Computed values

At the r2SCAN+rVV10 level, the removal of one surface atom as SiF2(g) on Si(111):F with one F on every top-layer Si atom, plus 1.7 adsorbed F per nm² (1.15 nm² cell) (remark: not checked against measurements; a rebuilt layer, which a real surface needn't reach; an upper bound) shows an energy cost of removal at the easiest site found, with any ligands abstracted from the surface of 2.77 eV.